crystal, space group, system, theory, remark, result
the reactant complex of the gas-phase addition WOF4 + SiH3N(CH3)2 → W(N(CH3)2)(SiH3O)F4, -, singlet, ωB97X-D3(BJ), -, length of the Si–N bond that is cleaved in the reaction 1.81 angstrom; Si-N MBO (bond broken on reaction) 0.86; d(W–N) for the bond formed by the reaction 2.27 angstrom; Mayer bond order of the W–N bond formed in the reaction 0.48; d(Si–O) for the bond formed by the reaction 2.72 angstrom; Mayer bond order of the Si–O bond formed in the reaction 0.07
the gas-phase ligand exchange ZrH3Cl + AlH3 → ZrH4 + AlH2Cl, -, -, PW6B95-D3(BJ)//ωB97X-D3(BJ), not checked against measurements, 298 K reaction enthalpy 62.1 kJ mol⁻¹
single Co atom adsorbed at the B step edge (triangular microfacet) of Ag(111), -, -, transition-state theory on RPBE with r²SCAN+rVV10's prefactor, the same calculation in r2SCAN+rVV10 missed its lab check on barriers, per-path rate constant for hopping along the foot of the step at 25 °C 5.1e+07 s⁻¹; per-path rate constant for hopping along the foot of the step at 100 °C 4.4e+08 s⁻¹; per-path rate constant for hopping along the foot of the step at 250 °C 5.1e+09 s⁻¹; per-path rate constant for hopping along the foot of the step at 400 °C 2e+10 s⁻¹
the reaction SiFI* → SiF* + I* on Si-terminated Mo5Si3(110), -, -, harmonic transition-state theory on rev-vdW-DF2, this method missed its lab check on barriers, "log10 of the forward rate constant in s⁻¹ at 200 °C 9.5; log10 of the forward rate constant in s⁻¹ at 300 °C 10.0; log10 of the forward rate constant in s⁻¹ at 400 °C 10.4; log₁₀(k_−1/s⁻¹), reverse step, per site with θ = 1 for each reacting adsorbate, T = 300 °C 4.9"
Mo, Im-3m, "cleavage through a sheet of Sn on Mo sites in the (100) plane, 2.52 Sn per nm² or 1 per 4 primitive cells of the plane, neutral cell, cut between atomic planes 1.58 Å apart", r²SCAN+rVV10 on r²SCAN geometries, not checked against measurements; r2SCAN probably overstates the clean faces' magnetism, "rigid ΔW_sep per Sn atom (doped minus pure crystal) -2.83 eV; σ_max of the rigid traction–separation curve (estimated at the r²SCAN peak position) 38.9 GPa; relative change in maximum cleavage stress with respect to the pristine crystal, estimated at the separation where the r²SCAN traction peaks -12.8 %"
InGaAs₂, -, "Ga knock-on, CuAu-ordered zinc blende structure, bonded to 4 As, 144-atom cell at 0 K, kicked along [-0.75 1 0.93], 65° from pointing at a bonded neighbour, on a line that passes 2.0 Å from the In atom 3.6 Å ahead, one trajectory after a recoil of 8.29 eV", r²SCAN molecular dynamics, -, distance between the recoiling atom and its original site 58.42 fs into the recoil 2.36 angstrom; distance between the recoiling atom and its original site 89.14 fs into the recoil 3.11 angstrom; distance between the recoiling atom and its original site 135.65 fs into the recoil 3.84 angstrom; distance between the recoiling atom and its original site 195.65 fs into the recoil 4.51 angstrom; distance between the recoiling atom and its original site 293.15 fs into the recoil 4.79 angstrom; distance between the recoiling atom and its original site 435.65 fs into the recoil 4.99 angstrom
amorphous indium gallium oxide with an atomic In:Ga ratio of 1:2, -, "O atom (bonded to 3 Ga; 3.86 Å from the defect) at an O vacancy (charge +2; the missing O was bonded to 1 In and 2 Ga; nearest metals In at 2.1 Å, Ga at 2.2 Å, Ga at 2.4 Å, Ga at 3.0 Å and Ga at 3.7 Å)", LAK on r²SCAN geometries, such values missed their lab check; a learned potential made the glass; includes a lasting rearrangement of the glass, nuclear quadrupole coupling constant C_Q of ¹⁷O 5.32 MHz
an O vacancy with added 2 H near the interface of monoclinic HfO2(001) on amorphous SiO2, -, 5.9 Å into the monoclinic HfO2 from interface 1, TASK, one site in one model; an unsure charge correction; its depth differs with its charge; the same calculation in HSE06 missed its lab check, trap level Et(-2/-4) above EV of monoclinic HfO₂ 5.28 eV
CHCHCCH(O)CH₂CH₂CCH(ads) → CHCHCCH(O)CH₂CH₂CC(ads) + H(ads) on the Rh(100) surface, -, -, harmonic transition-state theory on rev-vdW-DF2, this method missed its lab check on barriers, "log10 of the forward rate constant in s⁻¹ at 200 °C 7.2; log10 of the forward rate constant in s⁻¹ at 300 °C 8.3; log10 of the forward rate constant in s⁻¹ at 400 °C 9.1; log₁₀(k_−1/s⁻¹), reverse step, per site with θ = 1 for each reacting adsorbate, T = 300 °C 6.5"
interstitial Ge in amorphous La₂O₃, -, "charge +2, mean over cells", DFT-r2SCAN, "not checked against measurements; a learned potential made the glass; a saddle is unconfirmed; a lower path may be missing; the glass settles at the lowest site, which raises the barrier", Em for migration 10 Å away from the lowest-energy site 6.11 eV
amorphous Si₃N₄ slab with 4.3 F/nm² and 4.3 NH/nm² on its surface, -, "F atom (bonded to W; one of 6 alike) of intact adsorbed WF6, coverage 0.86 per nm²", r²SCAN ΔSCF on r²SCAN+rVV10 geometries, "not checked against measurements; one small patch, and a learned potential made the glass; the surface is metastable, as it has a lower form; at best metastable, as a reacted form is lower; less sure, as electrons probably drifted into a level that the hole pulls down", "EB(F 1s) − EB(F 1s, F bonded to W in WF₆ gas) -2.97 eV; core-hole screening part of the F 1s CLS relative to F bonded to W in an isolated WF₆ molecule -1.23 eV"
indium(III) phosphide, -, "P–P defect pair (P_{In}–P_{In}), charge +1, spin 1/2, about C1 symmetry, nucleus: P with 3 P at 2.18 to 2.26 Å, part of the defect, 2.63 Å from the atom with the most spin", PBEsol on HSE06 geometries, this charge is never the stable one; the isotropic part lacks core polarization; in a test radical the isotropic part was over 25% off the all-electron value, isotropic hfcc a(³¹P) 1491 MHz; dipolar ³¹P hyperfine coupling T (A∥ = A_iso + 2T) 52.1 MHz
4H-silicon carbide, -, "Si-site Y (Y_{Si}), on the quasi-cubic site of Si, net spin 1 μB at charge 0 and 0 μB at charge -1", DFT-r2SCAN, such values missed their lab check, emission FWHM at 0 K for electron capture in charge state 0 0.35 eV
rutile GeO2, P42/mnm, "N on O's site, net spin 1 μB at charge +2 and 0 μB at charge +1, in a metastable form at charge +2", DFT-HSE06, "one charge is never the lowest (negative U); from an extrapolated curve; such barriers missed their lab check, and real ones can be far lower", "electron capture barrier from Marcus theory (initial charge state +2) 0.23 eV; activation barrier for capture of a hole at charge +1, Marcus model 0.23 eV"
adsorbate-free Ir(111) surface, -, "ordered monolayer of the phosphonic acid C11H25O3P (R-PO(OH)2 → RPO3H* + ½ H2, R = undecyl), 5.24 molecules per nm², 1 per cell", BEEF-vdW on rev-vdW-DF2 geometries, not checked against measurements, bare-substrate work function 5.72 eV
reaction CoCp(CO)2* → Co(cyclo[CCHCHCHCH])(CO)2* + H* on Co/Si-terminated CoSi(100) precovered with 6.4 Cl per nm², -, 1.56 nm² cell, r²SCAN+rVV10//rev-vdW-DF2, the same calculation in rev-vdW-DF2 missed its lab check on clean surfaces' barriers; the energy of spin polarization is rev-vdW-DF2's; any barrier to entering the layer is left out; the slab's lower magnetic state isn't used, "apparent activation barrier, referenced to the gas-phase reactant -0.80 eV"
o-hafnium dioxide, "Pca2₁, no. 29", "Mg–C defect pair (Mg_{Hf}–C_{O}), charge +1, spin 1/2, on the O site with 3 Hf at a mean 2.10 Å, about C1 symmetry, nucleus: O with 1 C at 1.39 Å, 1 Mg at 2.13 Å and 2 Hf at 2.29 to 2.64 Å, 1.39 Å from the atom with the most spin", DD-PBE0 on HSE06 geometries, the electron may be partly the host's own, "isotropic ¹⁷O HFCC -17.6 MHz; axial component of the ¹⁷O hyperfine tensor, (A∥ − A_iso)/2 -20.2 MHz; nuclear quadrupole coupling constant of ¹⁷O -7.47 MHz; net spin within the atom's Voronoi cell 0.113 electrons"
tetragonal rutile stannic oxide, -, "In–F defect pair (In_{Sn}–F_{O}), charge +1, spin 1/2, about Cs symmetry, nucleus: O with 2 Sn at 2.17 to 2.18 Å and 1 In at 2.29 Å, with the most spin", DFT-HSE06, -, "isotropic ¹⁷O HFCC -52.3 MHz; axial component of the ¹⁷O hyperfine tensor, (A∥ − A_iso)/2 -131 MHz; nuclear quadrupole coupling constant of ¹⁷O -13.5 MHz; asymmetry parameter η 0.27; net spin within the atom's Voronoi cell 0.900 electrons; s contribution to the site's PAW-sphere spin magnetisation 0.013 electrons"
"amorphous multicomponent oxide with In, Ga and Zn cations in a mole ratio of 3:2:1", -, "Ga atom (bonded to 4 O at 1.88 to 1.90 Å), defect-free, quenched sample 5", HSE06 on r²SCAN geometries, such values missed their lab check; a learned potential made the glass, ⁷¹Ga quadrupolar coupling constant C_Q 12.9 MHz
anatase TiO2 (I41/amd) with Ta on 1.56% of the Ti sites (4.6×10²⁰ cm⁻³), -, "periodic array of neutral dopants, at the undoped r2SCAN lattice, no spin-orbit coupling", DFT-r2SCAN, not checked against measurements, "relative band velocity at EF (doped/undoped, with the dopant-array band-folding correction) 1; spectral weight retained by the unfolded band at EF 99 %; contribution of tantalum orbitals to the band on the Fermi surface (FS) 0.5 %; host band weight on the substitution site before doping (at the Fermi surface) 1.5 %"
near-interface arsenic vacancy in the Al₂O₃/Ga-terminated GaAs(001) stack, -, "7.6 Å into the GaAs from interface 1, the upper cation-terminated (001) face of GaAs against Al2O3, at a site bonded to 4 Ga", DFT-HSE06, one site in one model; a metastable level; the defect moves or rebonds away from this site; not converged with the cell's size; this method missed its lab check, "-2/-3 trap level above the GaAs valence band edge 0.70 eV; energy from the -2/-3 defect transition level up to the GaAs CBM 0.55 eV; trap energy ET − EV for the -2/-3 transition, with respect to the a-Al₂O₃ valence band 3.42 eV; EC − Et (-2/-3, a-Al₂O₃) 2.01 eV"
amorphous indium gallium oxide with an atomic In:Ga ratio of 3:1, -, "In atom (bonded to 4 O and 1 H; to 4 O without the defect; 2.08 Å from the defect) at interstitial H (charge -1; as H on metal; nearest metals In at 2.0 Å, In at 2.1 Å, In at 2.1 Å, In at 2.4 Å and In at 4.0 Å)", DFT-r2SCAN, "such values missed their lab check, which had only other elements; a learned potential made the glass; usually not the lowest form at this charge", C_Q (e²qQ/h) of ¹¹⁵In 172 MHz; electric field gradient asymmetry parameter 0.33
C-type yttrium(III) oxide, -, "N–F defect pair (N_{O}–F_{O}), charge +1, spin 1/2, about C1 symmetry, nucleus: F with 4 Y at 2.33 to 2.53 Å, part of the defect, 2.96 Å from the atom with the most spin", DFT-HSE06, -, net spin within the atom's Voronoi cell 0.000 electrons; integrated p spin density inside the atomic PAW sphere 0.001 electrons
"hydroxylated monoclinic ZrO2(-111), with 4.5 bridging OH per nm²", -, "C atom (bonded to 2 H and 2 C) of intact adsorbed (3-aminopropyl)triethoxysilane, coverage 0.75 per nm²", HSE06 ΔSCF on r²SCAN+rVV10 geometries, not checked against measurements; a bond of the surface opens, core-level C 1s binding-energy shift (relative to C bonded to 2 H and 2 C in gaseous APTES) -0.02 eV